Simulation summary

Q: What does SevenNet-l3i5 (machine-learned potential) give for Sr2LaNbO6 in P4/mmm (remark: without LO-TO splitting)?
A: The highest Γ-point phonon frequency is 750 cm-1.

Q: What does DFT (PBE) give for LuIn2GaO6 in P-6m2?
A: The shear modulus (VRH average) is 52.85 GPa, the polycrystalline Young's modulus (Hill) is 141.7 GPa, the elastic tensor component C11 is 224.5 GPa, the elastic tensor component C12 is 147.9 GPa, the elastic tensor component C13 is 93.53 GPa and the elastic tensor component C33 is 223.1 GPa.

Task: estimate the DFT-LDA result for MgSnGe2O4 in I4mm.
Answer: mh* (harmonic average over directions) 0.865 m_0

Task: estimate the PBE+D3(BJ) result for TaNbO2S2 in Cm ((100) biaxial strain, ε = +0.8%).
Answer: a-axis lattice constant 11.30 angstrom, b-axis lattice constant 3.191 angstrom, c-axis length 5.338 angstrom, crystallographic density Dx 6.381 g/cm3, avg. NN distance rNN 2.192 angstrom and shortest bond length from Ta to its first coordination sphere 2.035 angstrom

Task: estimate the DFT (PBEsol) result for Ba2SrIrO6 in Fm-3m (uniaxial [001] strain of -1%) (remark: not the ground state; doubtful).
Answer: net spin moment 0.00 μB/atom

Q: What does DFT (PBE) give for CeNO4 in I41/amd?
A: The net spin moment is 0.17 μB/atom.

Q: What does DFT (PBE) give for Zn2MnSi in Fm-3m (at 12 GPa) (remark: doubtful)?
A: The density of states N(E) averaged over approximately EF ± 0.2 eV is 0.793 states/eV per atom and the mean carrier speed at the Fermi energy is 4.491 10⁵ m/s.

Task: estimate the r²SCAN+rVV10 result for Cd2SSe in P-4m2.
Answer: mh* (harmonic average over directions) 0.291 m_0, shear modulus (VRH average) 15.19 GPa, polycrystalline Young's modulus (Hill) 41.95 GPa, elastic tensor component C11 85.22 GPa and elastic tensor component C12 38.49 GPa

When Si (Fd-3m) is measured, the shear modulus is 64.5 GPa and the longitudinal speed of sound is 8.43 km/s (approximate, anisotropic). When Si (cubic, Fd-3m) is measured, the Knoop hardness is 1150 kgf/mm² (298 K). When Si (diamond, Fd-3m) is measured, the Poisson's ratio is 0.27 (single crystal, 300 K). When Si (phase not stated) is measured, the Young's modulus is 164 GPa (polycrystal, indentation modulus, as-grown fluidized-bed granules, nanoindentation).
Q: What does GFN1-xTB (tight binding) give for Si-XII?
A: The shear modulus (VRH average) is 43.42 GPa, the polycrystalline Young's modulus (Hill) is 108.5 GPa, the ΔE vs. the cubic diamond phase is 177.4 meV atom⁻¹, the VRH Poisson's ratio is 0.249, the Vickers hardness predicted by an empirical model is 6.557 GPa and the longitudinal wave velocity of the polycrystalline aggregate is 7.443 km/s.

Task: estimate the DFT (PBE) result for Li2SrTa2S7 in I4/mmm (under 4 GPa pressure) (remark: doubtful: the average over energy may be far from the value at the Fermi level itself, and can even change the other way).
Answer: density of states N(E) averaged over approximately EF ± 0.4 eV 0.143 states/eV per atom

Task: estimate the HSE06 hybrid DFT result for Pb4SSe3 in Imma (remark: doubtful: it includes the strain energy of another functional's geometry).
Answer: energy per atom referenced to the P4/mmm atomic arrangement -1.080 meV atom⁻¹

Q: What does HSE06@PBE give for BaBiO2Br in I4mm (uniaxial [110] strain of -2%)?
A: The theoretical smallest valence-to-conduction band gap at the same k-point is 3.709 eV.